With B3LYP-D4/C-PCM, we obtain for the second intermediate in the aqueous cleavage of the W-O bond of WO2(OH)-OWO2OH (a cluster model of WO3) by oxalic acid (3 further explicit waters, etchant at 1 mol/L, a path on which the metal first binds the new group; at this point: with the bond whole and a new group other than water on the metal) a r(W–O_leaving) of 1.898 Å. With ωB97X-D3(BJ), we obtain for the gas-phase protolysis W((CH3)3CN)2(N(CH3)2)2 + CH3OH → W((CH3)3CN)2(N(CH3)2)(CH3O) + HN(CH3)2 a r_W–O (new bond in product 1) of 1.91 Å, a MBO of the newly formed W–O bond in product 1 of 0.99, a W Hirshfeld charge (first product) of 0.68 e, a H-N bond length in the second product (bond formed by the reaction) of 1.01 Å and a Mayer bond order (MBO) of the newly formed H–N bond in the second product of 0.98. Calculations on the gas-phase protolysis W(CH3)4(OH)2 + H2O → W(CH3)3(OH)3 + CH4 with ωB97X-D3(BJ) yield a r_W–O (new bond in product 1) of 1.88 Å, a MBO of the newly formed W–O bond in product 1 of 1.17, a W Hirshfeld charge (first product) of 0.74 e, a H-C bond length in the second product (bond formed by the reaction) of 1.10 Å and a Mayer bond order (MBO) of the newly formed H–C bond in the second product of 1.00.